Crystal; Symmetry; System; Theory; Remark; Surface energy [J/m^2]
(010) FeCoNi surface; Imm2, orthorhombic; film 8.7 angstroms in thickness; PET-OMat-S (machine-learned potential); -; 2.49
(11-20) ordered Cd0.5Mg0.5Te surface; P3m1, trigonal; film 9.3 angstroms in thickness; DFT-PBE; -; 0.22
AuAgIn; R3m; (11-20) surface, 4.7 Å film; DFT-PBEsol; -; 0.82
(111) antifluorite potassium sulfide surface; -; film 8.6 angstroms in thickness; DFT (LDA); -; 0.29
(11-20) InBP2 surface; R3m, rhombohedral; film 7.2 angstroms in thickness; r²SCAN+rVV10; doubtful: it includes the strain energy of another functional's geometry; 0.33
(10-10) La2Sn surface; P6_3/mmc, hexagonal; film 19.7 angstroms in thickness; PET-MAD-S 1.6 (machine-learned potential); -; 0.97
(11-20) ordered In0.5Al0.5N surface; P3m1, trigonal; film 6.6 angstroms in thickness; DFT (r2SCAN); -; 1.52
(110) cubic barium yttrium tantalate surface; -; film 12.0 angstroms in thickness; DFT-PBE; -; 1.23
(100) RuRh5 surface; C2/m, monoclinic; film 22.7 angstroms in thickness; PET-OMat-S (machine-learned potential); -; 2.40
(10-10) Mg3SSe2 surface; P-3m1, trigonal; film 6.6 angstroms in thickness; DFT-PBEsol; -; 1.05
(100) Ru2CoAl3 surface; Cmmm, orthorhombic; film 8.3 angstroms in thickness; DFT (r2SCAN); -; 2.48
(11-20) Pt2CdSn surface; P-6m2, hexagonal; film 6.2 angstroms in thickness; DFT-PBE; -; 0.90